First-principles data

[r2SCAN meta-GGA] LaIr2GaSi in P4/nmm, (112) surface, ending in Si over Ir: surface energy = 1.4 J m-2